With DFT-PBEsol, we obtain for trigonal Mg3Cu3S5Se [P3m1] a cell volume per atom of 20.1 A^3/atom.
Calculations on trigonal HfTe2 (hafnium telluride) [P-3m1] (with the lattice vectors of PdTe2) with PBE+D3(BJ) yield a minimum optical phonon frequency ω_min at the Γ point (imaginary modes negative) of 154.9 1/cm.
Calculations on hexagonal NbP (niobium phosphide) [P-6m2] with DFT-PBEsol yield an average DOS within approximately ±0.2 eV of the Fermi level of 0.252 states/eV per atom and a mean magnitude of the group velocity on the Fermi surface of 3.161 10⁵ m/s.
With MACE-MPA-0 (machine-learned potential), we obtain for tetragonal BaLaCo2O6 (barium lanthanum cobalt oxide) [P4/mmm] (+1% biaxial strain parallel to (001)) a cell volume per atom of 12.3 A^3/atom.
With DFT-PBE, we obtain for Ba2Pd4PSb3 [P4mm] a mass density of 7.282 g/cm³, a nearest-neighbor distance averaged over all atoms of 2.810 Å, a unit-cell parameter a of 4.492 Å, a c-axis lattice parameter of 12.39 Å and a mean Sb-site bond distance (CN = 5) of 2.772 Å.
Calculations on InB2Sb3 [P3m1] with DFT-PBEsol yield an average DOS within approximately ±0.4 eV of the Fermi level of 0.374 states/eV per atom.
With AM05, we obtain for a freestanding sheet of AsSbSTe2 (biaxial strain ε∥ = -1.5%) (remark: doubtful) a valence band maximum below the vacuum level of 5.59 eV.
Calculations on monoclinic Y2TaPO8 [Cm] with DFT-PBE yield a unit-cell parameter a of 14.69 Å, a unit-cell parameter b of 3.765 Å, a c-axis lattice parameter of 5.149 Å, a mass density of 6.050 g/cm³, a nearest-neighbor distance averaged over all atoms of 1.883 Å and an interaxial angle β in the conventional cell of 93.61 degrees.